Task: estimate the r²SCAN+rVV10 result for Mo substitutional at the W site of freestanding single-layer 2H-WSe2 (remark: not checked against measurements).
Answer: ΔHf of the neutral defect from bcc Mo and bcc W -0.44 eV